First-principles data

r²SCAN predicts that Zr3Cu4Sn4 [Immm] has an unscreened free-electron (Drude) plasma energy of 3.10 eV, a smallest eigenvalue of the unscreened plasma frequency tensor of 2.93 eV, a position of the lowest plasmon resonance of 15.01 eV, a solar-weighted absorptance of an optically thick sample of 48 %, a T_lum (film thickness 10 nm) of 18 % and a width of the hyperbolic frequency range of 0.00 eV.
r²SCAN predicts that Al₄ZnAu₃Ca₂ [P4̄m2, tetragonal] has an unscreened free-electron (Drude) plasma energy of 5.66 eV, a smallest eigenvalue of the unscreened plasma frequency tensor of 4.53 eV, a position of the lowest plasmon resonance of 11.94 eV, a −Re(ε)/Im(ε) at a wavelength of 633 nm of 0.87, a solar-weighted absorptance of an optically thick sample of 30 % and a T_lum (film thickness 10 nm) of 33 %.
r²SCAN predicts that Mg2Ir2Sn [C2/c] has an unscreened free-electron (Drude) plasma energy of 1.89 eV, a smallest eigenvalue of the unscreened plasma frequency tensor of 1.31 eV, a position of the lowest plasmon resonance of 16.23 eV, a solar-weighted absorptance of an optically thick sample of 49 %, a T_lum (film thickness 10 nm) of 26 % and a width of the hyperbolic frequency range of 0.00 eV.
r²SCAN predicts that Sn₂Zr₂Sc [P4/mbm, tetragonal] has an unscreened free-electron (Drude) plasma energy of 2.08 eV, a smallest eigenvalue of the unscreened plasma frequency tensor of 1.72 eV, a position of the lowest plasmon resonance of 15.43 eV, a solar-weighted absorptance of an optically thick sample of 49 %, a T_lum (film thickness 10 nm) of 27 % and a width of the hyperbolic frequency range of 0.00 eV.
r2SCAN+rVV10 gives Ta₂KTe₄ [C2/m, monoclinic] an unscreened free-electron (Drude) plasma energy of 1.68 eV, a smallest eigenvalue of the unscreened plasma frequency tensor of 1.01 eV, a position of the lowest plasmon resonance of 16.26 eV, a solar-weighted absorptance of an optically thick sample of 66 %, a T_lum (film thickness 10 nm) of 53 % and a width of the hyperbolic frequency range of 0.00 eV.
r²SCAN gives IrRuCo₂ [I4̄m2, tetragonal] an unscreened free-electron (Drude) plasma energy of 5.59 eV, a smallest eigenvalue of the unscreened plasma frequency tensor of 5.25 eV, a −Re(ε)/Im(ε) at a wavelength of 633 nm of 0.08, a solar-weighted absorptance of an optically thick sample of 30 %, a T_lum (film thickness 10 nm) of 9 % and a width of the hyperbolic frequency range of 0.00 eV.
r²SCAN gives Sr2Pt3AgGa4 [P-4m2] an unscreened free-electron (Drude) plasma energy of 4.46 eV, a smallest eigenvalue of the unscreened plasma frequency tensor of 3.29 eV, a position of the lowest plasmon resonance of 12.28 eV, a −Re(ε)/Im(ε) at a wavelength of 633 nm of 0.70, a solar-weighted absorptance of an optically thick sample of 32 % and a T_lum (film thickness 10 nm) of 32 %.
r²SCAN gives RhNi₂Cr [P4/mmm, tetragonal] an unscreened free-electron (Drude) plasma energy of 5.30 eV, a smallest eigenvalue of the unscreened plasma frequency tensor of 5.19 eV, a position of the lowest plasmon resonance of 23.22 eV, a −Re(ε)/Im(ε) at a wavelength of 633 nm of 0.03, a solar-weighted absorptance of an optically thick sample of 32 % and a T_lum (film thickness 10 nm) of 9 %.
r²SCAN gives Ru₃BaGe₆ [Cmcm, orthorhombic] an unscreened free-electron (Drude) plasma energy of 2.60 eV, a smallest eigenvalue of the unscreened plasma frequency tensor of 0.62 eV, a position of the lowest plasmon resonance of 15.67 eV, a solar-weighted absorptance of an optically thick sample of 55 %, a T_lum (film thickness 10 nm) of 29 % and a width of the hyperbolic frequency range of 0.39 eV.
r²SCAN predicts that Ni₂EuB₂C [I4/mmm, tetragonal] has an unscreened free-electron (Drude) plasma energy of 3.16 eV, a position of the lowest plasmon resonance of 15.68 eV, a solar-weighted absorptance of an optically thick sample of 45 %, a T_lum (film thickness 10 nm) of 25 % and an average interband contribution to Im(ε) in the 800–2500 nm range of 30.
r²SCAN predicts that Au₂Lu [I4/mmm, tetragonal] has an unscreened free-electron (Drude) plasma energy of 5.22 eV, a position of the lowest plasmon resonance of 11.25 eV, a solar-weighted absorptance of an optically thick sample of 47 %, a T_lum (film thickness 10 nm) of 22 %, a width of the hyperbolic frequency range of 0.00 eV and an average interband contribution to Im(ε) in the 800–2500 nm range of 10.
r²SCAN gives SnInMg₂La [I4mm, tetragonal] an unscreened free-electron (Drude) plasma energy of 3.49 eV, a smallest eigenvalue of the unscreened plasma frequency tensor of 3.08 eV, a position of the lowest plasmon resonance of 11.95 eV, a solar-weighted absorptance of an optically thick sample of 44 %, a T_lum (film thickness 10 nm) of 24 % and a width of the hyperbolic frequency range of 0.00 eV.